Calculated properties

DD-r2SCANH gives the point defect Vac_P^0 in B6PAs3Sb2 (No. 156) (48-site supercell) a net spin moment of the cell of 1 μB.
mTASK gives a neutral Cr-on-Mg antisite in MgScCrS4 (Imma) (28-atom cell) a net spin moment of the cell of 16 μB and a largest spin moment on one atom of 3.814 μB.
r2SCAN+rVV10 predicts that the point defect Na_Li in LiFeTi2O6 (No. 146) (substituted fraction x = 1/4) (remark: not the ground state) has a net spin moment of the cell of 20 μB and a largest spin moment on one atom of 4.022 μB.
SCAN+rVV10 gives a neutral Se-on-Cr antisite (site 1 of 3) in TlCr5Se8 (C2/m) (28-atom cell) a net spin moment of the cell of 28 μB and a largest spin moment on one atom of 3.206 μB.